GGA-PBE run on Li₂AgCl₃(010) surface [Immm, #71], 13.1 Å thick (remark: doubtful: it includes the strain energy of another functional's geometry) finished: surface energy γ = 0.15 J/m^2
GGA-PBE run on Li2AgSn [F-43m], (110) surface, 4.7 Å film finished: surface energy γ = 0.63 J/m^2
vdW-DF-cx run on ZrTiO₄(010) surface [P2/c, #13], 11.0 Å thick (remark: doubtful: it includes the strain energy of another functional's geometry) finished: surface energy γ = 1.73 J/m^2
GGA-PBEsol run on L10 CoPt [P4/mmm], (110) surface, 9.4 Å film finished: surface energy γ = 2.61 J/m^2
r²SCAN run on wurtzite ZnS(101̄0) surface [P6₃mc, #186], 6.6 Å thick finished: surface energy γ = 0.48 J/m^2
r²SCAN run on TiMoSi2 [Pmn21], (100) surface, 7.9 Å film (remark: doubtful: it includes the strain energy of another functional's geometry) finished: surface energy γ = 2.00 J/m^2
PET-OMAD-S (machine-learned potential) run on L10 PtZn [P4/mmm], (110) surface, 18.3 Å film finished: surface energy γ = 1.70 J/m^2
GGA-PBEsol run on W₂Si₃Ge(010) surface [Amm2, #38], 9.1 Å thick finished: surface energy γ = 2.34 J/m^2